## zinc-blende ZnSe [F-43m], Ti on Zn's site, net spin 1 μB at charge +1 and 2 μB at charge 0
HISS results
remark: this method missed its lab check
(+/0) thermodynamic transition level above the valence band edge: 1.35 eV
(+/0) thermodynamic transition level below the conduction band edge: 1.51 eV
observed: ZnSe (F-43m): defect level above the valence band 1.75 eV (for Ti, donor (0/+), substitutional on cation site)

## monoclinic As₂Se₃ [C2/m, monoclinic], Ptᵢ defect
G0W0 from r2SCAN + r2SCAN+rVV10 relaxation energies results
remark: a lower state may be missing; spin-orbit coupling matters here, and is left out; less sure for a partly filled d or f shell; a charge may not be stable; not converged with the cell's size; not checked against measurements
(4+/2+) thermodynamic transition level above the valence band edge: -0.08 eV

## amorphous Na₂Si₂O₅ with one added Mg atom, mean over cells' lowest sites
r2SCAN+rVV10 on r2SCAN geometries results
remark: not checked against measurements; a learned potential made the glass; a charge between them is left out, as it didn't stay on the guest
(2+/0) thermodynamic transition level above the valence band edge: 3.42 eV

## monoclinic HfO₂, S(O)–Zr(Hf) pair, in its lowest form at each charge
HSE06 results
remark: its two charges lie on unlike sites or axes; not checked against measurements
(2+/0) thermodynamic transition level above the valence band edge: 2.05 eV
d(ET − EV)/dp, +2/0 level: -9 meV/GPa
pressure coefficient of EC − ε(+2/0): 10 meV/GPa

## Zn4SeS3 [P-43m], Si on S's site, an ordered alloy
G0W0 from r2SCAN + r2SCAN relaxation energies results
remark: the host's gap may be too narrow; not converged with the cell's size; not checked against measurements
(-/2-) thermodynamic transition level above the valence band edge: 2.70 eV

## wurtzite BeO [P63mc], vacancy of O, net spin 1 μB at charge -3 and 0 μB at charge -4, in a metastable form at charge -3
DD-r2SCAN results
remark: one charge is never the lowest (negative U); the same atoms are lower as another defect; an unsure charge correction
(3-/4-) thermodynamic transition level above the valence band edge: 10.04 eV
(3-/4-) thermodynamic transition level below the conduction band edge: 1.68 eV

## ZnO, Cr(Zn) defect, net spin 2 μB at charge +2 and 3 μB at charge +1
HSE06 results
(2+/+) thermodynamic transition level above the valence band edge: 1.48 eV
(2+/+) thermodynamic transition level below the conduction band edge: 1.07 eV

## AlN, P(Al) defect, net spin 0 μB at charge 0 and 1 μB at charge -1
HISS results
remark: one charge is never the lowest (negative U); this method missed its lab check
(0/-) thermodynamic transition level above the valence band edge: 5.46 eV
(0/-) thermodynamic transition level below the conduction band edge: 1.15 eV

## zinc-blende ZnS, Cᵢ defect
G0W0 from r2SCAN + r2SCAN relaxation energies results
remark: a lower state may be missing; a charge may not be stable; the host's gap may be too narrow; not converged with the cell's size; not checked against measurements
(2+/+) thermodynamic transition level above the valence band edge: 0.87 eV

## HfZrO₄ [P-1, triclinic], Taᵢ defect, an ordered alloy
r2SCAN with HSE06 band edges results
remark: a lower state may be missing; spin-orbit coupling matters here, and is left out; less sure for a partly filled d or f shell; the host's gap may be too narrow
(0/-) thermodynamic transition level above the valence band edge: 4.75 eV
(0/-) thermodynamic transition level below the conduction band edge: 0.63 eV

## α-quartz SiO₂, Ga(Si)–N(O) pair, in its lowest form at each charge
DD-r2SCAN results
remark: its two charges lie on unlike sites or axes; not checked against measurements
(+/0) thermodynamic transition level above the valence band edge: 3.09 eV

## GaN, Hᵢ–Nᵢ pair, net spin 1 μB at charge +1 and 0 μB at charge 0
r²SCAN results
remark: this method missed its lab check
(+/0) thermodynamic transition level above the valence band edge: 1.22 eV
(+/0) thermodynamic transition level below the conduction band edge: 1.15 eV

## tetragonal MgZnSe₂ [P-4m2, tetragonal], Ta(Zn) defect, an ordered alloy
r2SCAN+rVV10 with HSE06 band edges results
remark: spin-orbit coupling matters here, and is left out; less sure for a partly filled d or f shell; a charge may not be stable; the host's gap may be too narrow
(+/0) thermodynamic transition level above the valence band edge: 2.75 eV
(+/0) thermodynamic transition level below the conduction band edge: 0.19 eV
(0/-) thermodynamic transition level above the valence band edge: 2.85 eV
(0/-) thermodynamic transition level below the conduction band edge: 0.10 eV

## InAl3As4 [P-43m], P on Al's site, an ordered alloy
DD-RSH-CAM results
remark: a charge may not be stable
(-/2-) thermodynamic transition level above the valence band edge: 2.15 eV
(-/2-) thermodynamic transition level below the conduction band edge: 0.11 eV

## diamond cubic Si [Fd-3m], B on Si's site next to interstitial Fe, net spin 4 μB at charge +1 and 3 μB at charge 0
HSE06 results
(+/0) thermodynamic transition level above the valence band edge: 0.08 eV
(+/0) thermodynamic transition level below the conduction band edge: 1.06 eV

## rhombohedral YOF [R-3m], P on O's site
r2SCAN with HSE06 band edges results
remark: an unsure finite-size correction; the host's gap may be too narrow; this method missed its lab check
(7+/5+) thermodynamic transition level above the valence band edge: 2.50 eV
(7+/5+) thermodynamic transition level below the conduction band edge: 4.14 eV

## α-Al₂O₃ [R-3c, rhombohedral], Si(Al) defect, net spin 0 μB at charge +1 and 1 μB at charge 0
DD-r2SCAN results
remark: one charge is never the lowest (negative U)
(+/0) thermodynamic transition level above the valence band edge: 8.70 eV
(+/0) thermodynamic transition level below the conduction band edge: 1.45 eV

## beta-Si3N4 [P63/m], C on Si's site next to Hf on Si's site, net spin 1 μB at charge +1 and 0 μB at charge 0, in a metastable form at charge 0
HSE06 results
(+/0) thermodynamic transition level above the valence band edge: 1.03 eV
(+/0) thermodynamic transition level below the conduction band edge: 4.73 eV

## Pt-substitutional Hf in freestanding ML 1T-PtSe₂
rev-vdW-DF2 results
remark: such values missed their lab check
(+/0) thermodynamic transition level above the valence band edge: -0.17 eV
(+/0) thermodynamic transition level below the conduction band edge: 1.48 eV
CTL (+1/0) w.r.t. vacuum: -6.04 eV

## orthorhombic MgZnO₂ [Pmc2₁, orthorhombic], Au(Mg) defect, an ordered alloy
r2SCAN with HSE06 band edges results
remark: spin-orbit coupling matters here, and is left out; less sure for a partly filled d or f shell; the host's gap may be too narrow; this method missed its lab check
(+/0) thermodynamic transition level above the valence band edge: 1.28 eV
(+/0) thermodynamic transition level below the conduction band edge: 2.59 eV
(0/-) thermodynamic transition level above the valence band edge: 2.19 eV
(0/-) thermodynamic transition level below the conduction band edge: 1.68 eV

## Ge, C(Ge)–C(Ge) pair, net spin 1 μB at charge -1 and 0 μB at charge -2
HISS results
remark: the spin is unsure; the pair isn't bound at some charges; this method missed its lab check
(-/2-) thermodynamic transition level above the valence band edge: 0.89 eV
(-/2-) thermodynamic transition level below the conduction band edge: 0.18 eV

## orthorhombic Si₂CN₄ [Aea2, orthorhombic], Ir(C) defect
G0W0 from r2SCAN + r2SCAN relaxation energies results
remark: spin-orbit coupling matters here, and is left out; less sure for a partly filled d or f shell; the host's gap may be too narrow; not converged with the cell's size; not checked against measurements
(+/0) thermodynamic transition level above the valence band edge: 2.11 eV
(0/-) thermodynamic transition level above the valence band edge: 3.02 eV
(-/2-) thermodynamic transition level above the valence band edge: 4.69 eV

## cubic Al₄Sb₃As [P-43m, cubic], Pb(Al) defect, an ordered alloy
r2SCAN+rVV10 with HSE06 band edges results
remark: spin-orbit coupling matters here, and is left out; a charge may not be stable; this method missed its lab check
(0/-) thermodynamic transition level above the valence band edge: 1.33 eV
(0/-) thermodynamic transition level below the conduction band edge: 0.09 eV

## amorphous ZrO₂ with one added Ir atom, mean over cells' lowest sites
r²SCAN results
remark: not checked against measurements; a learned potential made the glass
(3+/+) thermodynamic transition level above the valence band edge: 2.02 eV
(+/-) thermodynamic transition level above the valence band edge: 2.71 eV

## InAl3P4 [P-43m], W on Al's site, an ordered alloy
HSE06 results
remark: spin-orbit coupling matters here, and is left out; less sure for a partly filled d or f shell; a charge may not be stable; the host's gap may be too narrow
(2+/+) thermodynamic transition level above the valence band edge: 0.20 eV
(2+/+) thermodynamic transition level below the conduction band edge: 2.20 eV

## cubic diamond (C), v(C)–v(C) pair, net spin 0 μB at charge +2 and 1 μB at charge +1
r²SCAN results
remark: one charge would lose its carrier to a band; this method missed its lab check
(2+/+) thermodynamic transition level above the valence band edge: -0.16 eV
(2+/+) thermodynamic transition level below the conduction band edge: 4.52 eV

## cristobalite-like GeSe₂ [I-42d, tetragonal], Niᵢ defect
G0W0 from r2SCAN + r2SCAN+rVV10 relaxation energies results
remark: a lower state may be missing; less sure for a partly filled d or f shell; not converged with the cell's size; not checked against measurements
(+/0) thermodynamic transition level above the valence band edge: 1.60 eV

## ZnTe [F-43m], P on Te's site next to a vacancy of Zn, in its lowest form at each charge
DD-r2SCAN results
remark: the pair may not be bound; not checked against measurements
(2-/3-) thermodynamic transition level above the valence band edge: 1.79 eV
d(ET − EV)/dp, -2/-3 level: -26 meV/GPa
pressure coefficient of EC − ε(-2/-3): 132 meV/GPa

## GaAs, Ni(Ga) defect, in its lowest form at each charge
DD-r2SCAN results
(-/2-) thermodynamic transition level above the valence band edge: 1.33 eV
d(ET − EV)/dp, -1/-2 level: 0 meV/GPa
pressure coefficient of EC − ε(-1/-2): 113 meV/GPa
observed: GaAs (F-43m): defect level above the valence band 0.2 eV (for Ni, acceptor, Ni2+/Ni3+ level, Ga site, Hall effect and photoionization)

## zinc-blende BN, Be(B)–v(N) pair, in its lowest form at each charge
HSE06 results
remark: not checked against measurements
(+/0) thermodynamic transition level above the valence band edge: 1.10 eV
d(ET − EV)/dp, +1/0 level: -19 meV/GPa
pressure coefficient of EC − ε(+1/0): 22 meV/GPa

## ceria (CeO₂), Arᵢ defect
r2SCAN with HSE06 band edges results
remark: the carriers may be the host's own; r2SCAN misplaces the host's 4f levels; a lower state may be missing; the guest may have taken a host atom's site; the host's gap may be too narrow; the carriers probably lie mostly on the host's atoms
(2+/0) thermodynamic transition level above the valence band edge: 0.36 eV
(2+/0) thermodynamic transition level below the conduction band edge: 3.27 eV

## cubic BAs, Mnᵢ defect
r2SCAN with HSE06 band edges results
remark: a lower state may be missing; less sure for a partly filled d or f shell
(+/0) thermodynamic transition level above the valence band edge: 0.83 eV
(+/0) thermodynamic transition level below the conduction band edge: 1.00 eV
(0/-) thermodynamic transition level above the valence band edge: 1.51 eV
(0/-) thermodynamic transition level below the conduction band edge: 0.32 eV